Computed values

compound  space group  system  functional  remark  result  experiment
Ga4NAs3  P3m1, no. 156  -  DFT (PBEsol)  -  density of states within about 0.2 eV of the Fermi energy 0.081 states/eV per atom  -
MoNb  R-3m, no. 166  -  PW91  -  density of states within about 0.2 eV of the Fermi energy 0.931 states/eV per atom; ⟨vF⟩ 5.688 10⁵ m/s  -
GePb3C3Sn  R3m, no. 160  -  DFT (PBEsol)  -  density of states within about 0.2 eV of the Fermi energy 0.381 states/eV per atom  -
bcc Fe  Im-3m  -  optB88-vdW  -  density of states within about 0.2 eV of the Fermi energy 0.991 states/eV per atom; ⟨vF⟩ 4.061 10⁵ m/s; spin polarisation near the Fermi level 43.52 %; G_VRH 86.69 GPa; VRH-averaged elastic modulus E 226.2 GPa; single-crystal elastic constant C11 282.8 GPa  shear modulus = 84 GPa (α, bcc), Young's modulus = 210 GPa (99% Fe), C11 = 237 GPa (α, single crystal)
NbSTe  P-6m2  on the lattice of ReSTe  DFT-LDA  -  density of states within about 0.2 eV of the Fermi energy 1.096 states/eV per atom  -
MoW2TaP4  Pmm2, no. 25  -  DFT-LDA  -  density of states within about 0.2 eV of the Fermi energy 0.403 states/eV per atom  -
MoNbN2  P-6m2, no. 187  pressurized to 20 GPa  SCAN  -  density of states within about 0.2 eV of the Fermi energy 0.327 states/eV per atom  -
NiSi2  Fm-3m, no. 225  -1.6% strain applied along the [001] axis  DFT-LDA  -  density of states within about 0.2 eV of the Fermi energy 0.292 states/eV per atom; ⟨vF⟩ 6.650 10⁵ m/s; strain energy 0.695 meV per atom; uniaxial stress (+ tensile, − compressive) -1.310 GPa  -
PtNi3Al4  P4/mmm  +2% biaxial strain in the (100) plane, other dimensions held  DFT (PBE)  -  density of states within about 0.2 eV of the Fermi energy 0.414 states/eV per atom; strain energy 10.31 meV per atom; direction-averaged in-plane stress σip (positive for tension) 6.215 GPa  -
MoTaSe4  -  free-standing 2D crystal, constrained to the TaMoS4 lattice  PBE+SOC  -  density of states within about 0.2 eV of the Fermi energy 0.702 states/eV per atom  -
WNb3C2  Cm, no. 8  -0.5% strain applied along the [001] axis  r2SCAN meta-GGA  -  density of states within about 0.2 eV of the Fermi energy 0.397 states/eV per atom; strain energy 0.435 meV per atom; uniaxial stress (+ tensile, − compressive) -1.930 GPa  -
SnHg5  R32, no. 155  +3% [0001] uniaxial strain, lateral dimensions fixed  DFT (PBE)  -  density of states within about 0.2 eV of the Fermi energy 0.357 states/eV per atom  -
AlCo2CuO4  C2/m, no. 12  pressurized to 6 GPa  DFT (PBE)  -  density of states within about 0.2 eV of the Fermi energy 0.322 states/eV per atom  -
CaCdPb  P-62m  +2% uniaxial strain along [1-100]  DFT (PBEsol)  -  density of states within about 0.2 eV of the Fermi energy 0.204 states/eV per atom; strain energy 1.656 meV per atom; uniaxial stress (+ tensile, − compressive) 1.004 GPa  -
ordered Ta0.5Nb0.5Co3  P4/mmm, no. 123  shear strain of +5.4% between the [110] and [001] directions  DFT (PBE)  -  density of states within about 0.2 eV of the Fermi energy 1.031 states/eV per atom; strain energy 18.17 meV per atom; σ_shear 8.979 GPa  -
MoP  P-6m2  -  BLYP  -  density of states within about 0.2 eV of the Fermi energy 0.454 states/eV per atom; ⟨vF⟩ 5.422 10⁵ m/s  -
inverse perovskite InSc3C  -  -  DFT (PBE)  doubtful  density of states within about 0.2 eV of the Fermi energy 0.153 states/eV per atom  -
Si4GeSn3  Cmm2  -0.8% biaxial strain in the (001) plane  rev-vdW-DF2  -  density of states within about 0.2 eV of the Fermi energy 0.043 states/eV per atom  -
Sn2Cu3Ag3  Pmm2, no. 25  pressurized to 2.5 GPa  DFT (PBEsol)  -  density of states within about 0.2 eV of the Fermi energy 0.267 states/eV per atom  -
PtNbSSe3  P3m1, no. 156  -  DFT (PBE)  -  density of states within about 0.2 eV of the Fermi energy 0.479 states/eV per atom  -
VTi3Si4  Pmmm, no. 47  -  DFT-LDA  -  density of states within about 0.2 eV of the Fermi energy 0.615 states/eV per atom  -
cubic ZrN  -  -  AM05  -  density of states within about 0.2 eV of the Fermi energy 0.328 states/eV per atom; ⟨vF⟩ 10.33 10⁵ m/s  -
ordered GaP0.5Sb0.5  R3m, no. 160  -  PW91  -  density of states within about 0.2 eV of the Fermi energy 0.049 states/eV per atom  -
1T-TiSe2  P-3m1, no. 164  biaxial ε∥ = +0.75%, (0001) plane  PBE+D2  -  density of states within about 0.2 eV of the Fermi energy 0.306 states/eV per atom; ⟨vF⟩ 4.021 10⁵ m/s  -
ordered Ta0.5Nb0.5C  P3m1, no. 156  constrained to the TaNbN2 lattice  rSCAN  -  density of states within about 0.2 eV of the Fermi energy 0.598 states/eV per atom  -
rock-salt LuS  Fm-3m, no. 225  -  DFT (PBEsol)  -  density of states within about 0.2 eV of the Fermi energy 0.407 states/eV per atom; ⟨vF⟩ 9.478 10⁵ m/s  -
PdHfTe4  P2/m, no. 10  -  rev-vdW-DF2  -  density of states within about 0.2 eV of the Fermi energy 0.499 states/eV per atom  -
Ta3Al5  Pmmm  +2% biaxial strain in the (001) plane, other dimensions held  LAK  -  density of states within about 0.2 eV of the Fermi energy 0.462 states/eV per atom  -
H4FePtO4  P2/m, no. 10  constrained to the H4FeNiO4 lattice  rVV10  doubtful  density of states within about 0.2 eV of the Fermi energy 0.350 states/eV per atom  -
ZnIrAs2  R3m  -  DFT (PBE)  -  density of states within about 0.2 eV of the Fermi energy 0.427 states/eV per atom; ⟨vF⟩ 5.621 10⁵ m/s  -
NbTi4N5  C2/m, no. 12  -  LAK  -  density of states within about 0.2 eV of the Fermi energy 0.414 states/eV per atom  -
AlFeBi2O6  P4/mmm, no. 123  pressurized to 3 GPa  PBE+U  -  density of states within about 0.2 eV of the Fermi energy 0.043 states/eV per atom; spin polarisation near the Fermi level 43.44 %  -